Relaxed structures from a DFT study of SiH2(NEt2)2 adsorbed on bare rutile SnO2(110)

They can include metastable forms and reference structures, such as a clean host or a free molecule. Learned potentials proposed many of the starting structures, and made any amorphous part.

A slab (C8H22N2O128SiSn64), relaxed in r2SCAN+rVV10 with the first 96 atoms held:
225
Lattice="14.4465 0 0 -6.2327 11.8843 0 0 0 37" pbc="T T F"
O 7.221 0 5
O 10.054 1.485 5
O 12.886 2.971 5
O 1.272 4.456 5
O 4.105 5.942 5
O 6.937 7.428 5
O 9.77 8.913 5
O -1.844 10.399 5
Sn 8.637 0.743 6.164
Sn 11.47 2.228 6.164
Sn -0.144 3.714 6.164
Sn 2.689 5.199 6.164
Sn 5.521 6.685 6.164
Sn 8.354 8.17 6.164
Sn -3.26 9.656 6.164
Sn -0.428 11.141 6.164
O 12.449 0.361 6.285
O 4.825 1.125 6.286
O 0.835 1.846 6.285
O 7.658 2.61 6.286
O 3.668 3.332 6.285
O 10.491 4.096 6.286
O 6.5 4.817 6.285
O -1.123 5.581 6.286
O 9.333 6.303 6.285
O 1.709 7.067 6.286
O -2.281 7.788 6.285
O 4.542 8.552 6.286
O 0.552 9.274 6.285
O 7.374 10.038 6.286
O 3.384 10.759 6.285
O -4.24 11.523 6.286
Sn 14.444 0 6.57
Sn 2.83 1.486 6.57
Sn 5.663 2.971 6.57
Sn 8.495 4.457 6.57
Sn 11.328 5.942 6.57
Sn -0.286 7.428 6.57
Sn 2.546 8.913 6.57
Sn 5.379 10.399 6.57
O 7.221 0 7.616
O 10.054 1.485 7.616
O 12.886 2.971 7.616
O 1.272 4.456 7.616
O 4.105 5.942 7.616
O 6.938 7.427 7.616
O 9.77 8.913 7.616
O -1.844 10.398 7.616
O 14.444 0.001 8.556
O 2.83 1.486 8.556
O 5.663 2.971 8.556
O 8.495 4.457 8.556
O 11.328 5.943 8.556
O -0.286 7.428 8.556
O 2.546 8.914 8.556
O 5.379 10.399 8.556
Sn 7.221 0 9.634
Sn 10.053 1.486 9.634
Sn 12.886 2.971 9.634
Sn 1.272 4.457 9.634
Sn 4.105 5.942 9.634
Sn 6.937 7.428 9.634
Sn 9.77 8.914 9.634
Sn -1.844 10.399 9.634
O 5.194 0.421 9.744
O 12.08 1.065 9.745
O 8.027 1.907 9.744
O 0.466 2.55 9.745
O 10.859 3.393 9.744
O 3.299 4.036 9.745
O -0.755 4.878 9.744
O 6.131 5.521 9.745
O 2.078 6.364 9.744
O 8.964 7.007 9.745
O 4.91 7.849 9.744
O -2.65 8.492 9.745
O 7.743 9.335 9.744
O 0.182 9.978 9.745
O -3.871 10.82 9.744
O 3.015 11.463 9.745
Sn 1.414 0.743 9.898
Sn 4.247 2.229 9.898
Sn 7.079 3.714 9.898
Sn 9.912 5.2 9.898
Sn -1.702 6.685 9.898
Sn 1.13 8.171 9.898
Sn 3.963 9.656 9.898
Sn 6.795 11.142 9.898
O 14.444 0 11.166
O 2.83 1.486 11.166
O 5.663 2.971 11.166
O 8.495 4.457 11.166
O 11.328 5.942 11.166
O -0.286 7.428 11.166
O 2.546 8.913 11.166
O 5.379 10.399 11.166
O 7.216 0.002 11.726
O 10.046 1.503 11.725
O -1.57 2.993 11.726
O 1.267 4.468 11.729
O 4.104 5.943 11.728
O 6.944 7.416 11.728
O 9.778 8.898 11.728
O -1.84 10.392 11.73
Sn 8.633 0.74 12.987
Sn 11.469 2.229 12.986
Sn -0.141 3.716 12.992
Sn 2.69 5.201 12.997
Sn 5.516 6.687 12.993
Sn 8.351 8.173 12.988
Sn -3.259 9.661 12.991
Sn -0.429 11.144 12.998
O 12.417 0.424 13.159
O 4.852 1.064 13.166
O 0.801 1.908 13.161
O 7.682 2.55 13.161
O 3.631 3.392 13.162
O 10.517 4.048 13.213
Sn 8.477 4.451 13.216
O 6.461 4.876 13.155
O -1.097 5.529 13.196
Sn -3.115 5.948 13.228
O 9.306 6.357 13.206
O 1.747 7.012 13.159
Sn -0.272 7.438 13.226
O -2.311 7.844 13.19
O 4.577 8.496 13.167
O 0.526 9.34 13.153
O 7.407 9.978 13.163
O 3.355 10.823 13.161
O -4.211 11.462 13.164
Sn 14.443 0.002 13.254
Sn 2.826 1.485 13.258
Sn 5.653 2.969 13.255
Sn 2.552 8.918 13.26
Sn 5.38 10.402 13.256
O 7.221 0.004 14.348
O 10.048 1.493 14.332
O 12.885 2.971 14.334
O 1.265 4.468 14.347
O 6.946 7.419 14.346
O 9.772 8.906 14.338
O 4.11 5.939 14.352
O -1.843 10.386 14.353
O 14.441 0 15.291
O 2.824 1.484 15.292
O 5.647 2.974 15.294
O 8.419 4.442 15.258
O -3.109 5.974 15.327
O -0.24 7.468 15.257
O 2.551 8.923 15.297
O 5.387 10.404 15.292
Sn 7.217 0.001 16.334
Sn 10.046 1.48 16.309
Sn 12.894 2.958 16.312
Sn 1.271 4.468 16.333
Sn 4.105 5.941 16.338
Sn 6.927 7.439 16.326
Sn -4.683 8.936 16.314
Sn -1.842 10.406 16.34
Sn 9.853 5.172 16.511
O 5.226 0.372 16.637
O 8.059 1.868 16.646
O 0.437 2.63 16.633
O 10.878 3.378 16.566
O 3.267 4.098 16.64
O -0.764 4.843 16.616
O 2.1 6.314 16.648
Sn -1.622 6.736 16.591
O 8.961 7.044 16.648
O 4.937 7.79 16.634
O -3.834 10.761 16.648
O 2.979 11.526 16.632
Sn 1.411 0.75 16.737
O 12.027 1.14 16.655
Sn 7.037 3.692 16.728
O 6.121 5.579 16.682
O -2.69 8.52 16.664
O 7.781 9.265 16.671
Sn 3.97 9.665 16.743
O 0.149 10.03 16.655
Sn 6.793 11.149 16.735
Sn 4.231 2.227 16.75
Sn 1.161 8.191 16.759
O 14.427 0.032 17.918
O 2.814 1.494 17.928
O 5.656 2.976 17.94
O 8.569 4.453 17.884
O -0.304 7.399 17.903
O 2.564 8.923 17.941
O 5.386 10.409 17.925
O 11.307 5.923 17.966
H -1.46 2.988 18.693
H 11.258 3.056 19.049
H 9.173 4.957 19.178
H 0.415 5.348 19.173
H 9.259 7.307 19.155
H 7.078 6.027 19.384
C 12.246 3.113 19.516
H 0.562 3.59 19.503
Si 11.44 5.725 19.577
H 12.25 1.009 19.921
C 0.454 4.581 19.952
N 9.659 5.456 20.024
H 7.032 7.688 20.009
N -2.051 4.434 20.111
C 8.973 6.797 20.078
C 7.463 6.696 20.157
H -2.604 6.952 20.283
C 12.449 1.939 20.457
H 1.347 4.758 20.555
H -0.971 1.886 20.818
C -0.789 4.681 20.828
H 9.388 7.367 20.91
H 9.912 3.647 21.023
H 7.12 6.332 21.126
H 8.325 4.372 21.225
C 9.394 4.588 21.212
H 11.776 2.008 21.315
H -0.846 5.685 21.256
H -0.722 3.985 21.669
C 9.854 5.192 22.522
H 10.919 5.429 22.499
H 9.3 6.096 22.775
H 9.692 4.472 23.324
